DFT results

We ran r2SCAN+rVV10 on polar orthorhombic (Pca21) HfO₂ with Ca on 3.12% of the cation sites and compensating vacancies on 1.56% of the O sites (lattice-matched to the polar phase's (001) plane under 0% biaxial strain, own minimum-energy orientation, cation disorder from a single Hf₃₁CaO₆₃ SQS) (remark: not checked against measurements) and found that its energy relative to the polar Pca21 film is 0.0 meV per formula unit. When tetragonal (P42/nmc) Hf0.5Zr0.5O2 with Sc on 6.25% of the cation sites and compensating vacancies on 1.56% of the O sites (clamped to the polar phase's (001) plane at -1% biaxial strain, in its own lowest orientation, one quasi-random Hf15Zr15Sc2O63 cell) is calculated with PBEsol (remark: the same calculation in r2SCAN+rVV10 missed its lab check), the energy relative to the polar Pca21 film is 32.0 meV per formula unit.